Calculations on P at the Σ3 (112)[1-10] symmetric tilt grain boundary in bcc Mo (one solute atom per 0.73 nm²) with PBEsol (remark: only its sign in r2SCAN was checked against measurements) yield a Rice-Wang change in the work of separation per solute atom (negative if embrittling) (solute at its most stable site on either fracture surface) of -1.97 eV.

With ωB97X-D3(BJ), we obtain for the silylation channel of the gas-phase TaI5 + Si2H6 reaction leading to Ta(SiH3)I4 + SiH3I a Ta-I distance (reacting bond in the first reactant) of 2.61 Å, a Ta-I Mayer bond order (reacting bond in the first reactant) of 1.26, a Hirshfeld charge on the Ta in the first reactant of 0.34 e, a Si-Si distance (reacting bond in the second reactant) of 2.33 Å, a Si-Si Mayer bond order (reacting bond in the second reactant) of 0.95 and a Hirshfeld charge on the Si at the reaction site in the second reactant of 0.2 e.

With r²SCAN-D4//ωB97X-D3(BJ), we obtain for the gas-phase dissociative ionization e⁻ + BCl(OiPr) → B(OiPr) + Cl⁺ + 2 e⁻ (remark: not checked against measurements) a thermochemical threshold energy at 0 K of 16.57 eV.

With LAK on r²SCAN geometries, we obtain for an In atom (neighbours O at 2.15, 2.17, 2.18, 2.18, 2.22 and 2.22 Å; nearest metal In at 3.14 Å; 2.91 Å from the defect) at interstitial H (charge +1; as a hydroxyl; nearest metals In at 2.5 Å, In at 2.6 Å, In at 2.8 Å, In at 2.9 Å and In at 2.9 Å) in amorphous In-Ga-Zn oxide (In:Ga:Zn = 10:1:1) (remark: such values missed their lab check, which had only other elements; a learned potential made the glass; the structure isn't a minimum in HSE06; includes a lasting rearrangement of the glass; the sign means little, as η is near 1) a quadrupole coupling C_Q of ¹¹⁵In of 78 MHz and a field-gradient asymmetry η of 0.98.

Calculations on HfRuGe [P-62m] (r2SCAN structure) with r²SCAN + spin-orbit coupling + Boltzmann transport with a constant relaxation time (remark: the same calculation in r2SCAN missed its lab check on Hall coefficients for a constant mean free path; a component's sign depends on the scattering that is assumed; so anisotropic that a polycrystal's value can lie far from the mean) yield an ordinary weak-field Hall coefficient at 295 K (negative if electron-like) (field along a) of 0.641 ×10⁻¹⁰ m³/C, an ordinary weak-field Hall coefficient at 295 K (negative if electron-like) (field along c) of -15.0 ×10⁻¹⁰ m³/C and an ordinary weak-field Hall coefficient at 295 K (negative if electron-like) (averaged over directions) of -4.59 ×10⁻¹⁰ m³/C.

With r²SCAN-D4//ωB97X-D3(BJ), we obtain for gaseous WCl5(OH2) (name: aquapentachlorotungsten) (remark: not checked against measurements; a structure keeps a stray imaginary mode) an adiabatic ionization energy of 7.91 eV.

With r2SCAN, we obtain for an O atom (bonded to 1 In, 1 Ga and 1 Zn at 1.85 to 2.19 Å) in low-density amorphous InGaZnO4 (4.75 g/cm³) (defect-free, melt-quenched sample 4) (remark: such values missed their lab check; a learned potential made the glass) a quadrupole coupling C_Q of ¹⁷O of 5.52 MHz and a field-gradient asymmetry η of 0.21.

Calculations on an In atom (with a share of the trapped electrons; neighbours O at 2.22, 2.26, 2.30, 2.34 and 2.35 Å; nearest metal Zn at 2.60 Å; 2.82 Å from the defect) at interstitial H (charge -1; as a hydroxyl; nearest metals Zn at 2.5 Å, In at 2.8 Å, In at 2.8 Å, Ga at 3.0 Å and Ga at 3.1 Å) in amorphous multicomponent oxide with In, Ga and Zn cations in a mole ratio of 4:1:1 with r2SCAN (remark: such values missed their lab check, which had only other elements; a learned potential made the glass; it may ionize in a larger cell; metals trap two of the electrons, and in HSE06 such forms are almost never as stable as charge +1) yield a quadrupole coupling C_Q of ¹¹⁵In of -272 MHz and a field-gradient asymmetry η of 0.71.

With transition-state theory on RPBE with r²SCAN+rVV10's prefactor, we obtain for a single Mo adatom on W(110) with Pt in a quarter of its top layer (remark: not checked against measurements; the added element's arrangement is assumed; the prefactor is assumed, and may be tenfold off) a rate per path of exchange with a surface atom (25 °C) of 0.00039 s⁻¹, a rate per path of exchange with a surface atom (100 °C) of 0.60 s⁻¹, a rate per path of exchange with a surface atom (250 °C) of 2600 s⁻¹ and a rate per path of exchange with a surface atom (400 °C) of 270000 s⁻¹.

With PBEsol, we obtain for rock-salt MgO with 4 Sr for Mg in 16 formula units (one quasi-random cell, stress-free, space group Cm, pseudocubic axes a ≤ b ≤ c) (remark: not checked against measurements; its symmetry isn't settled; includes local shifts around the defects) a mean polar displacement of Mg along a of 0.008 Å, a mean polar displacement of Mg along b of 0.008 Å and a mean polar displacement of Mg along c of 0.047 Å.

With r²SCAN + spin-orbit coupling, we obtain for orthorhombic PtLi2H2 [Immm] (r2SCAN-relaxed structure, a < b < c) a ballistic conductance per area (across the (001) plane) of 0.0620 ×10¹⁵ S/m², a ballistic conductance per area (across the (100) plane) of 0.342 ×10¹⁵ S/m², a ballistic conductance per area (across the (010) plane) of 0.263 ×10¹⁵ S/m², a ballistic conductance per area (across the (110) plane) of 0.359 ×10¹⁵ S/m², a ballistic conductance per area (across the (101) plane) of 0.328 ×10¹⁵ S/m² and a ballistic conductance per area (across the (011) plane) of 0.251 ×10¹⁵ S/m².

Calculations on the reaction SnH3* → SnH* + H2(g) (elimination from an adsorbed fragment; the group's H leaves with one of its own H atoms) at the two atoms of one dimer (Si-SnH3 and Si-H) on otherwise H-saturated Si(001)(2×1) (2.36 nm² supercell) with RPBE//r²SCAN+rVV10 (remark: not checked against measurements; the surface rearranged as it relaxed) yield a reaction energy (to the separated products) of 0.42 eV, a reaction energy (to the adsorbed products, before desorption) of 0.43 eV and a desorption energy of the gaseous product of -0.01 eV.

With ωB97M-V/C-PCM//B3LYP-D4, we obtain for the aqueous reaction H3PO4 + Sn(OH)2(CH3)(OSn(OH)3) → Sn(OH)3(OP(O)(OH)2) + Sn(OH)3(CH3) (solutes in molecular (undissociated) form, 1 M in pure water, implicit solvation only) (remark: checked against only a few measurements) a Gibbs energy of reaction at 25 °C of -0.7 kJ/mol.

With rev-vdW-DF2, we obtain for the splitting of adsorbed C2 into 2 adsorbed carbon atoms on the (10-15) surface of ruthenium (remark: not checked against measurements) a reaction energy (each species adsorbed separately) of 0.15 eV.

Calculations on an O vacancy near the interface of amorphous HfO2 on amorphous In3GaZn2O8 (0.5 Å into the amorphous In3GaZn2O8 from interface 2, total charge +1, reaction: H in the O vacancy → the vacancy + H on a nearby anion) with HISS + transition-state theory with a kT/h prefactor (remark: one path at one site in one model; not checked against measurements) yield a log10 of the zero-point-corrected forward rate per second (at 125 °C) of -7.7 and a log10 of the zero-point-corrected forward rate per second (at 400 °C) of 1.0.

Calculations on the reaction C4H7O* → C3H7* + CO* at a full inhibitor layer of butanal (bound by butanal → C4H7O* + H*; 3.8 per nm²) on bare C54-TiSi2(001) (1.57 nm² cell) with r²SCAN+rVV10 (remark: the slab has a lower form) yield a Bader charge of the reacting Ti atom at the transition state of 1.49 e.